[HISS] ordered AgTe0.5S1.5 [Cc], Mn dopant on an Ag site (site 1 of 2), 1 in every 12 substituted: calculated occupied-unoccupied gap = 0.820 eV, total spin moment per cell = 4 Bohr magnetons, largest atomic spin magnetic moment = 4.412 Bohr magnetons
[GAM] yuanjiangite (AuSn), Mo dopant on an Au site, 1 in every 16 substituted (remark: doubtful: it includes the strain energy of another functional's geometry): energy of substitution = 2.08 eV
[r2SCAN+SOC] Co1 Sc2 Si2 [C2/m], Bi dopant on a Si site (next to 1 Co, 7 Sc and 1 Si), 25% Bi substitution: DOS within ~0.4 eV of E_F = 0.600 states/eV per atom
[PBEsol] Ni3 Rh2, film with its surfaces parallel to the (001) planes, thickness ≈ 13 Å, indexed as {110} in the underlying cubic cell, Pt substituted for the outermost Ni: vacuum work function = 5.63 eV